Computed values

N vacancy close to the GaN(1-100)/Si3N4 interface, 0.5 Å deep in GaN from interface 2, site coordinated by 3 Ga and 1 Si by TASK (remark: one site in one model; shallow levels aren't counted; includes a wider rearrangement of the stack) → stable charge state q at EF = EV (GaN) 3 e, q (EF at GaN CBM) -1 e
Si on Ga's site with added H near the interface of Al2O3 on GaN(0001), Al2O3/GaN interface 1, gallium-polar (0001) orientation of the GaN, 3.5 Å into the GaN by r2SCAN meta-GGA (remark: one site in one model; shallow levels aren't counted; the passivant doesn't stay bonded at the defect; its depth differs with its charge) → stable charge state q at EF = EV (GaN) 2 e, q (EF at GaN CBM) 0.00 e
N vacancy near the interface of SiO2 on the polar faces of GaN, SiO2/GaN interface 1, gallium-polar (0001) orientation of the GaN, 3.9 Å into the GaN by HISS (remark: one site in one model; shallow levels aren't counted) → stable charge state q at EF = EV (GaN) 3 e, q (EF at GaN CBM) -1 e
V_Ga close to the coherent Al0.5Ga0.5N/GaN(0001) heterointerface, Al0.5Ga0.5N strained to GaN, GaN side of interface 1, the Ga-face (0001) of GaN facing Al0.5Ga0.5N, 3.6 Å in, 4 N neighbours by HISS (remark: one site in one model; shallow levels aren't counted; the defect moves or rebonds away from this site; includes a wider rearrangement of the stack; a broken-symmetry spin state) → stable charge state q at EF = EV (GaN) 4 e, q (EF at GaN CBM) -3 e
an N dangling bond (backed by three Ga) with added F near the interface of Al2SiO5 on GaN(0001), 1.2 Å into the GaN from interface 2, the N face, (000-1), of GaN against Al2SiO5 by TASK (remark: one site in one model; shallow levels aren't counted; a lower structure may be missing; the passivant doesn't stay bonded at the defect; the defect moves or rebonds away from this site; its depth differs with its charge) → stable charge state q at EF = EV (GaN) -1 e, q (EF at GaN CBM) -2 e
near-interface O interstitial at HfO2 on GaN(0001), 0.5 Å into the GaN from interface 1, the Ga face, (0001), of GaN against HfO2, bonded to 4 Ga at charge +1, bonded to 1 Ga + 1 Hf + 1 N at charge 0 by HISS (remark: one site in one model; shallow levels aren't counted; includes a wider rearrangement of the stack; the defect moves or rebonds away from this site; its depth differs with its charge) → stable charge state q at EF = EV (GaN) 1 e, q (EF at GaN CBM) 0.00 e